{"formula": "Mg3ZrN2", "sg": "P-3m1", "xc": "r²SCAN", "room-temperature resistivity [micro-ohm cm]": 11.8}
{"formula": "Ca2MgPt2", "sg": "Immm", "xc": "PBEsol", "room-temperature resistivity [micro-ohm cm]": 9.1}
{"formula": "TlCu2S2", "sg": "I4/mmm", "xc": "r²SCAN", "room-temperature resistivity [micro-ohm cm]": 42.4}
{"formula": "LiYSb2", "sg": "P4/nmm", "xc": "PBEsol", "room-temperature resistivity [micro-ohm cm]": 25.7}
{"formula": "YInAl2", "sg": "P4/mmm", "xc": "PBEsol", "room-temperature resistivity [micro-ohm cm]": 10.3}
{"formula": "zirconium diarsenide (ZrAs2)", "sg": "P4/nmm", "xc": "r²SCAN", "room-temperature resistivity [micro-ohm cm]": 24.5}
{"formula": "La2AlSi2", "sg": "Immm", "xc": "PBEsol", "room-temperature resistivity [micro-ohm cm]": 62.0}
{"formula": "MoSi2-type Ti2Pd", "sg": "I4/mmm", "xc": "r²SCAN", "room-temperature resistivity [micro-ohm cm]": 15.4}
{"formula": "V2CP MAX phase", "sg": "P63/mmc", "xc": "r²SCAN", "room-temperature resistivity [micro-ohm cm]": 19.3}
{"formula": "Li2Pt3Be", "sg": "P-3m1", "xc": "r²SCAN", "room-temperature resistivity [micro-ohm cm]": 6.5}
{"formula": "YThP2", "sg": "I41/amd", "xc": "r²SCAN", "room-temperature resistivity [micro-ohm cm]": 13.9}
{"formula": "LaNi2Rh2Si", "sg": "Cmmm", "xc": "PBEsol", "room-temperature resistivity [micro-ohm cm]": 19.1}
{"formula": "Na3Ba2N", "sg": "P-3m1", "xc": "r²SCAN", "room-temperature resistivity [micro-ohm cm]": 19.6}
{"formula": "IrCuB", "sg": "Fdd2", "xc": "PBEsol", "room-temperature resistivity [micro-ohm cm]": 50.0}
{"formula": "Y2Os", "sg": "I4/mmm", "xc": "PBEsol", "room-temperature resistivity [micro-ohm cm]": 10.6}
{"formula": "ThSbTe", "sg": "P4/nmm", "xc": "r²SCAN", "room-temperature resistivity [micro-ohm cm]": 31.3}
{"formula": "LiPtAuIn4", "sg": "P4/mmm", "xc": "PBEsol", "room-temperature resistivity [micro-ohm cm]": 9.3}
{"formula": "LuScRuPt", "sg": "F-43m", "xc": "r²SCAN", "room-temperature resistivity [micro-ohm cm]": 3.9}
{"formula": "BaIrSn3", "sg": "I4mm", "xc": "r²SCAN", "room-temperature resistivity [micro-ohm cm]": 26.9}
{"formula": "In2TaSe2", "sg": "R3m", "xc": "PBEsol", "room-temperature resistivity [micro-ohm cm]": 39.2}
{"formula": "SrZnSi", "sg": "P63/mmc", "xc": "r²SCAN", "room-temperature resistivity [micro-ohm cm]": 75.6}
{"formula": "LaScGeH", "sg": "I4/mmm", "xc": "PBEsol", "room-temperature resistivity [micro-ohm cm]": 46.8}
{"formula": "YPd", "sg": "Cmcm", "xc": "r²SCAN", "room-temperature resistivity [micro-ohm cm]": 15.4}
{"formula": "MgIr2Ga", "sg": "Fm-3m", "xc": "r²SCAN", "room-temperature resistivity [micro-ohm cm]": 2.8}
{"formula": "Sr4InGe3", "sg": "Imm2", "xc": "r²SCAN", "room-temperature resistivity [micro-ohm cm]": 48.8}
{"formula": "Li4PdH4", "sg": "I4/mmm", "xc": "PBEsol", "room-temperature resistivity [micro-ohm cm]": 24.3}
{"formula": "NaPdH3", "sg": "Pm-3m", "xc": "r²SCAN", "room-temperature resistivity [micro-ohm cm]": 2.3}
{"formula": "LiNiZnGe", "sg": "F-43m", "xc": "r²SCAN", "room-temperature resistivity [micro-ohm cm]": 10.0}
{"formula": "TiOsB", "sg": "P-62m", "xc": "PBEsol", "room-temperature resistivity [micro-ohm cm]": 51.6}
{"formula": "LuCo2B2", "sg": "I4/mmm", "xc": "PBEsol", "room-temperature resistivity [micro-ohm cm]": 12.3}
{"formula": "KBa4Zn2Al3Sb", "sg": "P-6m2", "xc": "r²SCAN", "room-temperature resistivity [micro-ohm cm]": 38.2}
{"formula": "BaCuSn2", "sg": "Cmcm", "xc": "PBEsol", "room-temperature resistivity [micro-ohm cm]": 33.7}